RuCo4Ni2 (100) surface in I4mm, tetragonal, film 3.8 angstroms in thickness | BEEF-vdW | DOS within ~0.2 eV of EF: 1.461 states/eV per atom | spin polarization ratio near the Fermi energy: -54.24 % | maximum site-projected spin moment: 1.898 μ_B
Hf2ZrS4Se2, 2D slab | HISS | theoretical largest Eg near the Fermi energy: 2.195 eV | theoretical E_gap (HOMO-LUMO): 2.195 eV
Pd8Cd7AuBi2 in C2, monoclinic | DFT-HSE06 (remark: doubtful: it includes the strain energy of another functional's geometry) | enthalpy of formation: -0.37 eV atom⁻¹
Hf2TaS4Se2 in P3m1, trigonal, Se_Ta[0] defect, supercell size: 36 atoms | optB88-vdW | DOS within ~0.4 eV of EF: 0.231 states/eV per atom
Sc5AgS8 in F-43m, cubic | DFT-r2SCAN | enthalpy of formation: -1.96 eV atom⁻¹
BaMoO4 in I4_1/amd, tetragonal, P_O defect, on 1 of 32 sublattice sites | RS-DDH | theoretical largest Eg near the Fermi energy: 2.897 eV | theoretical E_gap (HOMO-LUMO): 2.897 eV | total magnetization of the cell: 1 μ_B | maximum site-projected spin moment: 0.422 μ_B [measured: undoped BaMoO4 (scheelite, I41/a): optical gap 4.47 eV (powder, ball-milled 30 min at 850 rpm, crystallite size 27 nm, UV-Vis absorption)]
La4RuIr (100) surface in Cmmm, orthorhombic, film 14.1 angstroms in thickness | HISS+SOC | E_vac − EF: 2.63 eV
Pt3Ni, film with its surfaces parallel to the (100) planes, ~8 Å thick, outermost Ni replaced by V | DFT-r2SCAN | DOS within ~0.2 eV of EF: 1.105 states/eV per atom | spin polarization ratio near the Fermi energy: -4.88 % | maximum site-projected spin moment: 1.507 μ_B